Simulation summary

r2SCAN predicts that InGaAs₂ in P3m1 ((1,1) superlattice) has a volume of 26 Å³ per atom.